Calculated properties

## CoNi2Al4 (0001) surface (R-3m, No. 166), 12.9 Å film
HSE results
density of states within about 0.2 eV of the Fermi energy: 0.125 states/eV per atom

## CaAg4P2 (001) surface (P4_2/mnm, No. 136), 10.2 Å film
v2-sregTM results
density of states within about 0.2 eV of the Fermi energy: 0.183 states/eV per atom

## Ir2PdSi2 (100) surface (P4/mbm, No. 127), 10.5 Å film
LDA results
density of states within about 0.2 eV of the Fermi energy: 0.476 states/eV per atom

## Sc2Se (100) surface (Pnma, No. 62), 7.2 Å film
r2SCAN+D3(BJ)-ATM results
density of states within about 0.2 eV of the Fermi energy: 0.962 states/eV per atom

## Mo2RuNi (100) surface (I4/mmm, No. 139), 3.8 Å film
HSE results
remark: doubtful
density of states within about 0.2 eV of the Fermi energy: 0.665 states/eV per atom

## BaNi3 (R-3m, No. 166)
GGA-PBEsol results
density of states within about 0.2 eV of the Fermi energy: 0.997 states/eV per atom
average vF: 2.526 10⁵ m/s

## ZrTiAs2 (P-3m1), (11-20) surface, 5.5 Å film
r²SCAN results
density of states within about 0.2 eV of the Fermi energy: 0.524 states/eV per atom

## TiTa (100) surface (P4/nmm, No. 129), 4.9 Å film
GGA-PBEsol results
density of states within about 0.2 eV of the Fermi energy: 1.300 states/eV per atom